First-principles data

Calculations on FePd8 [I4/mmm] with r²SCAN yield a mean surface energy of the equilibrium shape of 1.65 J/m², a share of the equilibrium shape on its main form of face of 56 %, a flatness of the equilibrium shape of 1, an elongation of the equilibrium shape of 1.04, a sphericity of the equilibrium shape of 0.94 and a formation energy of a 5 nm particle of 0.089 eV per atom. With r²SCAN, we obtain for RbLa2Ti2TaO10 [P21/c] a mean surface energy of the equilibrium shape of 0.59 J/m², a share of the equilibrium shape on its main form of face of 61 %, a flatness of the equilibrium shape of 3.27, an elongation of the equilibrium shape of 1.01, a sphericity of the equilibrium shape of 0.72 and a formation energy of a 5 nm particle of -3.284 eV per atom. Calculations on CsRb5BaBi4Zr4O18 [P2/m] with r²SCAN yield a mean surface energy of the equilibrium shape of 0.25 J/m², a share of the equilibrium shape on its main form of face of 78 %, a flatness of the equilibrium shape of 6.61, an elongation of the equilibrium shape of 1.01, a sphericity of the equilibrium shape of 0.53 and a formation energy of a 5 nm particle of -2.315 eV per atom. With r²SCAN, we obtain for SrCa2Ru4Si4 [I4mm] a mean surface energy of the equilibrium shape of 0.73 J/m², a share of the equilibrium shape on its main form of face of 71 %, a flatness of the equilibrium shape of 4.63, an elongation of the equilibrium shape of 1, a sphericity of the equilibrium shape of 0.63 and a formation energy of a 5 nm particle of -0.556 eV per atom.